DFT results

A neutral Co vacancy defect (v_Co) in TiRhCo4 in #216 (supercell size: 24 atoms) was studied in PBEsol (remark: doubtful), where its density of states within about 0.4 eV of the Fermi level equals 1.231 states/eV per atom, its spin polarisation near the Fermi level equals -52.29 %, its net spin moment of the cell equals 22.41 μB and its largest spin moment on one atom equals 1.576 μB.
Within r2SCAN, Cd replacing Zn (Cd_Zn) (site 1 of 3) in RhPd4Zn5 in #123 (1 in every 20 substituted) is found to have a substitution energy of 0.59 eV.